DFT results

Crystal & Case & Method & Remark & Thermochemical reaction threshold ΔE(0 K) [eV] \\
\hline
the gas-phase dissociative electron attachment e⁻ + EtCpH → C7H9 (SMILES C[CH]C1=CC=CC1) + H⁻ & parent molecule: 1-ethylcyclopentadiene & CCSD(T)//ωB97X-D3(BJ) & not checked against measurements & 2.67 \\
gas-phase negative ion formation via e⁻ + H2NCH2CH2NH2 → NH2CH2CH2NH⁻ + H & parent molecule: ethylenediamine & r²SCAN-D4//ωB97X-D3(BJ) & not checked against measurements & 3.29 \\